Calculated properties

Crystal & Space group & Method & ρ_calc [g/cm³] & Mean nearest-neighbor separation [angstrom] & a [angstrom] & Length of lattice vector c [angstrom] & Mean distance d_avg of the 3 nearest atoms from the Te site [angstrom] \\
\hline
rhombohedral CsScTe2 & #166 & r²SCAN & 4.941 & 3.181 & 4.359 & 26.54 & 2.980 \\